HISS run on N_i point defect near the SiO2-on-Si3N4 interface, 5.6 Å into the amorphous SiO2 from interface 1, bonded to 1 O + 1 Si at charge 0, bonded to 1 O + 2 Si at charge -1 (remark: one site in one model; the same calculation in HSE06 missed its lab check) finished: E_t − E_v (0/-1), a-Si3N4 = 3.23 eV
TASK run on near-interfacial V_N in an amorphous Al2O3/Si3N4 bilayer, both layers amorphous, 1.8 Å into the amorphous Si3N4 from interface 2, at a site bonded to 3 Si (remark: one site in one model; the same calculation in HSE06 missed its lab check) finished: E_t − E_v (+1/0), a-Si3N4 = 2.40 eV, E_t − E_v (0/-1), a-Si3N4 = 2.65 eV